Sn₃HfO₈ in C222, (001) in-plane biaxial strain of -0.75% / PBE0@PBE / computed smallest direct gap 5.082 eV
Sn₂AuSb₂ in C222, -0.75% strain applied along the [100] axis / r2SCAN meta-GGA / lattice constant a 6.362 Å / lattice constant b 12.43 Å / lattice constant c 6.672 Å / density 8.536 g/cm³ / mean distance to the nearest neighbour 2.830 Å / shortest distance from Sb to its first shell of neighbours 2.830 Å